Calculated properties

When tetragonal LiOH (P4mm, no. 99) is calculated with r2SCAN+rVV10, the total magnetic moment per atom is 0.00 μB per atom.

When orthorhombic MnCl2 (Pbcn, no. 60) is calculated with a study of an altermagnet's splitting in HSE06 (with r2SCAN+U's k-mesh correction), the average altermagnetic splitting ⟨ΔE⟩ from HSE06 is 0.050 eV.

When LiYbF4 (I41/a) is calculated with HSE06, the calculated direct band gap is 6.68 eV.

When TiAs2Se2S3 (C2) is calculated with vdW-DF-cx, the density is 4.26 g/cm³ and the energy above the convex hull of competing phases is 90 meV/atom.

When monoclinic AlLiCl4 (P2_1/c, no. 14) is calculated with r2SCAN+rVV10, the E_f is -1.96 eV/atom.

We ran r2SCAN+rVV10 on orthorhombic BeLiN (Pmn2_1, no. 31) and found that its total magnetic moment per atom is 0.00 μB per atom.

When tetragonal Ta2Se (P4/nmm, no. 129) is calculated with r2SCAN+rVV10, the E_f is -0.54 eV/atom.

When monoclinic V2ScNiLiO8 (Cm, no. 8) (element: Li) is calculated with r2SCAN+U, the hull distance of the fully Li-depleted structure is 78 meV/atom.

When Ra2PbTiO6 (Fm-3m) is calculated with r2SCANh, the V/N is 14.5 Å³ per atom.

When monoclinic MnSeI (C2/m, no. 12) is calculated with r2SCAN+rVV10, the E_f is -0.65 eV/atom.

When trigonal CuY2AgTe4 (P3m1, no. 156) is calculated with HSE06, the calculated bandgap is 1.38 eV.

We ran r2SCAN on orthorhombic FeLuLa2O6 (Cmc2_1, no. 36) (remark: the magnetic order is undecided) and found that its total magnetic moment per atom is 0.50 μB per atom.